With HLE17, we obtain for NaLi₃Sr₂Te₄ (Cm, #8) a computed smallest direct gap of 3.268 eV.

With hybrid DFT (HSE06), we obtain for KLiMgTe₂ (I4̄m2, #119) a computed smallest direct gap of 3.164 eV.

Calculations on YTeBr (Pmmn, #59) ((001) biaxial strain, ε = +1%) with evGW0@PBEsol yield a computed smallest direct gap of 2.762 eV.

Calculations on Sr₂SbH (P4/nmm, #129) (lattice parameters set to Ca₂SbH values) with hybrid DFT (HSE06) yield a computed smallest direct gap of 1.256 eV.